Calculated properties

Compound; Space group; Functional; Remark; Result
K5RbAu4BrCl; Imm2; GGA-PBEsol; doubtful: the gap is so narrow that the bands may be inverted; hole conductivity effective mass (directional harmonic mean) 0.223 m_0
half-Heusler ZrRuTe; -; GGA-PBEsol; -; "hole conductivity effective mass (directional harmonic mean) 0.726 m_0; G_VRH 67.20 GPa; Young's modulus E in the Hill approximation 176.4 GPa; C11 251.3 GPa; C12 109.3 GPa"
CaMnCr4Se8; No. 216; r²SCAN; -; "hole conductivity effective mass (directional harmonic mean) 0.817 m_0; maximum spin magnetic moment on a single atom 4.441 μ_B"
CsYTe2; No. 160; GGA-PBEsol; doubtful; hole conductivity effective mass (directional harmonic mean) 0.380 m_0
Be3HgZn2Te6; P3m1; GGA-PBEsol; -; "hole conductivity effective mass (directional harmonic mean) 0.346 m_0; G_VRH 26.71 GPa; Young's modulus E in the Hill approximation 68.41 GPa; C11 85.55 GPa; C12 33.98 GPa"
Pb4CdS5; No. 87; GGA-PBEsol; -; "hole conductivity effective mass (directional harmonic mean) 0.316 m_0; G_VRH 28.00 GPa; Young's modulus E in the Hill approximation 72.73 GPa; C11 119.5 GPa; C12 43.42 GPa"
Zn2AsI; I-42d; r2SCAN+D3(BJ); -; "hole conductivity effective mass (directional harmonic mean) 0.304 m_0; highest Gamma-point phonon wavenumber of the calculated cell 300.7 1/cm"
InGa4As5; No. 160; r2SCAN+SOC; -; hole conductivity effective mass (directional harmonic mean) 0.087 m_0
Al2GeS; No. 122; GGA-PBEsol; -; "hole conductivity effective mass (directional harmonic mean) 0.537 m_0; G_VRH 32.73 GPa; Young's modulus E in the Hill approximation 84.27 GPa; C11 91.49 GPa; C12 55.50 GPa"
RbZnP; P63/mmc; r²SCAN; -; hole conductivity effective mass (directional harmonic mean) 0.216 m_0
RbAuICl; No. 160; GGA-PBEsol; -; "hole conductivity effective mass (directional harmonic mean) 1.537 m_0; C11 8.18 GPa; C12 6.64 GPa; C13 6.82 GPa; C33 14.48 GPa"
Au2SiS3; No. 36; rVV10; -; "hole conductivity effective mass (directional harmonic mean) 0.636 m_0; G_VRH 12.87 GPa; Young's modulus E in the Hill approximation 33.26 GPa; Poisson's ratio (Hill) 0.292"
CuHg2GaTe3S; Cm; HSEsol; -; "hole conductivity effective mass (directional harmonic mean) 0.141 m_0; formation energy referenced to the I-42m phases of CuHg2GaTe4 and CuHg2GaS4 20.86 meV per atom"
TiSnS4; No. 82; mBEEF; -; hole conductivity effective mass (directional harmonic mean) 1.239 m_0
Mg2SnGeN4; No. 82; GGA-PBEsol; -; "hole conductivity effective mass (directional harmonic mean) 0.610 m_0; G_VRH 68.74 GPa; Young's modulus E in the Hill approximation 177.3 GPa; C11 199.0 GPa; C12 102.3 GPa"
K2LiSb; No. 160; r²SCAN; doubtful; hole conductivity effective mass (directional harmonic mean) 0.472 m_0
Mg2Zn4S5Se; No. 25; r²SCAN; -; hole conductivity effective mass (directional harmonic mean) 0.486 m_0
K2GeClBr3; No. 71; GGA-PBEsol; -; hole conductivity effective mass (directional harmonic mean) 0.138 m_0
MgZn2P2; P-3m1; MS2; -; hole conductivity effective mass (directional harmonic mean) 0.308 m_0
Cs2K2CdP2; R-3m; SCAN; -; hole conductivity effective mass (directional harmonic mean) 1.470 m_0
Al5As3Sb2; No. 44; GGA-PBEsol; -; "hole conductivity effective mass (directional harmonic mean) 0.307 m_0; G_VRH 34.37 GPa; Young's modulus E in the Hill approximation 87.33 GPa; Poisson's ratio (Hill) 0.270; Vickers hardness H_V from an empirical formula 5.190 GPa"
LiThNTe; No. 166; r²SCAN; -; hole conductivity effective mass (directional harmonic mean) 0.624 m_0
half-Heusler HfRhAs; -; DFT-LDA; -; "hole conductivity effective mass (directional harmonic mean) 0.269 m_0; G_VRH 62.23 GPa; Young's modulus E in the Hill approximation 167.2 GPa; C11 238.9 GPa; C12 147.0 GPa"
CsHgInBr6; No. 149; GGA-PBEsol; doubtful; hole conductivity effective mass (directional harmonic mean) 3.222 m_0